DFT results

crystal & space group & theory & remark & energy relative to the composition-weighted average of GeO and SnO in their Pca21 forms [meV atom⁻¹] \\
\hline
monoclinic ordered Sn0.5Ge0.5O & Pc & revTPSS & doubtful: it includes the strain energy of another functional's geometry & -8.028 \\